DFT results

[DFT (PBE)] B₂FeNi (010) [#38], 8.8-Å-thick slab: vacuum work function = 4.63 eV
[DFT (PBEsol)] auricupride (AuCu₃), (111) surface, 10.7-Å-thick slab: vacuum work function = 5.02 eV
[DFT (PBEsol)] BaO₄RuSr (100) [#107], 5.8-Å-thick slab: vacuum work function = 3.18 eV
[DFT (PBE)] titanium disilicide, slab cut parallel to the (010) plane, ca. 10 Å thick: vacuum work function = 4.61 eV
[DFT (PBE)] WMoSi4 [Cmme], (110) surface, 5.9 Å film: vacuum work function = 4.83 eV
[DFT (PBEsol)] molybdenum phosphide (11-20) [#187], 9.6-Å-thick slab: vacuum work function = 4.60 eV
[DFT-LDA] Pt2Mo-type Ni₂V (010) [#71], 7.0-Å-thick slab: vacuum work function = 4.73 eV
[PBE+D3(BJ)] Hf₃Se₈Sn [#164], 2D sheet, number of layers: 2: vacuum work function = 5.72 eV